Simulation summary

* orthorhombic cesium aluminum titanium oxide CsAlTiO$_4$ (space group Pna2$_1$, orthorhombic): DFT (r2SCAN) hole self-trapping energy 0.67 eV, depth of the self-trapped hole's level 1.72 eV
* monoclinic ordered CaSn$_{1.5}$Ge$_{0.5}$P$_2$ (space group C2/m, monoclinic): DFT (r2SCAN) bulk modulus 49 GPa
* CuGe2 (space group Cmcm): DFT (r2SCAN) volume 19.0 Å³/atom
* rhombohedral Lu-Cu-Al compound Lu$_2$CuAl$_3$ (space group R$\bar{3}$m, rhombohedral): DFT (r2SCAN) density 7.53 g/cm³, energy above competing phases 17 meV/atom, cohesive energy 4.39 eV/atom, states at Fermi level 0.52 per eV per atom
* trigonal magnesium tantalum oxide MgTa$_2$O$_6$ (0001) surface (space group P$\bar{3}$1m, trigonal): DFT (r2SCAN) surface energy 0.63 J/m2
* CsLa3SnTe3 (space group P2/m), (001) surface: r²SCAN+rVV10 surface energy 0.43 J/m2
* rhombohedral cesium hafnium telluride CsHfTe$_2$ (11$\bar{2}$0) surface (space group R$\bar{3}$m, rhombohedral): r²SCAN+rVV10 work function 2.65 eV
* tetragonal strontium magnesium germanide SrMgGe (space group P4/nmm, tetragonal): DFT (r2SCAN) shear modulus 33 GPa, Young's modulus 80 GPa
* Cs3LiAg2TeS2 (space group P21/m): HSE06+D3 volume 27.7 Å³/atom
* rhombohedral Rb$_2$ZnSiH$_6$ (space group R$\bar{3}$m, rhombohedral): hybrid DFT (HSE06) computed least direct gap 4.43 eV
* WO2 (space group P21), (110) surface: r²SCAN+U (remark: may be polar) surface energy 1.64 J/m2
* orthorhombic scandium indium oxide Sc$_3$InO$_6$ (111) surface (space group Pcca, orthorhombic): DFT (r2SCAN) surface energy 1.12 J/m2
* rhombohedral bismuth copper oxide BiCu$_6$O$_8$ (space group R$\bar{3}$, rhombohedral): DFT (r2SCAN) largest atomic moment 0.53 μB, magnetisation 0.00 T, size of the spin polarisation at Fermi level 0.00 %, lead of parallel spins over the best other order -53 meV per magnetic atom
* CdZn3In2Al2As4S4 (space group P1): DFT (LDA) volume 22.1 Å³/atom
* monoclinic BaAg$_2$SiSe$_3$S (space group Cm, monoclinic): DFT (r2SCAN) net magnetic moment 0.00 μB/atom
* cubic magnesium palladium antimonide Mg$_3$Pd$_4$Sb (110) surface (space group Im$\bar{3}$m, cubic), sites: 2: the study of adsorption in the RPA (on RPBE's orbitals and structures) energy of H on one atom less that at its best other site, in the RPA -0.01 eV, energy of CO on one atom less that at its best other site, in the RPA -0.26 eV